First-principles data

monolayer In2SSe2 in the α-In2Se3 structure with atomic sequence Se–In–S–In–Se from bottom to top, uniform switching path, fixed lattice constants | r2SCAN+rVV10 (remark: not checked against measurements) | switching energy barrier 57.05 meV per 5-atom cell